Calculated properties

- bare Si(100) p(2x2) slab with tilted dimers, one impact of a neutral 25 eV Br atom, impacting along the normal, in-plane distances 1.79 Å from the uppermost Si and 0.84 Å from an Si 1.4 Å below the top, at 0 K: r²SCAN molecular dynamics (remark: not checked against measurements; a longer run might end differently; one trajectory, not a mean) relaxed retained-Br depth below the host's top atom, negative above it -1.8 angstrom, N_broken, slab bonds still broken between remaining atoms after relaxing 2, new-bond count of the slab between retained atoms, after relaxing 3